Simulation summary

Formula, Symmetry, Theory, Result
B2O6U, C2/c, r2SCAN+rVV10, exfoliation energy 24.9 meV/Å²; exfoliation energy 72 meV/atom; layer ionisation energy 8.24 eV
AsTi, P6_3/mmc, DFT (r2SCAN), volume 17 Å³/atom